Calculated properties

| crystal | functional | density [g/cc] | signed distance to the hull of all other phases (positive above) [meV/atom] | cohesive energy (E_coh) [eV/atom] |
|---|---|---|---|---|
| double perovskite barium indium niobate | r²SCAN | 6.70 | -61 | 5.90 |